Computed values

Bi2S2Se (Immm), (010)-oriented surface, film thickness 8.3 Å | TM | EA 4.47 eV
Bi5SbS2Te7 (Cm), 2D sheet, 1L | HSE06+D3(BJ) | EA 4.38 eV
Mg2AgInS4 (Cm), (010)-oriented surface, film thickness 6.1 Å | HSEsol | EA 3.98 eV
LiYS2 (I41/amd), (001)-oriented surface, film thickness 11.0 Å | PBEsol | EA 3.33 eV
In2GaAs2Sb (I-4m2), (100) surface, 8.6 Å film | vdW-DF2 | EA 4.49 eV
KAuCl2 (C2/m), (100)-oriented surface, film thickness 12.2 Å | r²SCAN | EA 2.53 eV
wurtzite-derived Mg2SbN3 (Cmc21), (100) surface, 10.3 Å film | vdW-DF3-opt2 | EA 3.61 eV
ZrSe2I2, 2D sheet | TASK | EA 4.08 eV
CsVCl6 (C2/m), (010)-oriented surface, film thickness 6.9 Å | r²SCAN | EA 6.23 eV
LaCoC2 (Cc), (010)-oriented surface, film thickness 10.8 Å | PBEsol | EA 2.96 eV
wolframite-type nickel tungstate, (010)-oriented surface, film thickness 16.9 Å | PBEsol (remark: not the ground state) | EA 6.80 eV
Mg2ZnS2Se (Cmc21), (100)-oriented surface, film thickness 6.0 Å | PBEsol | EA 3.00 eV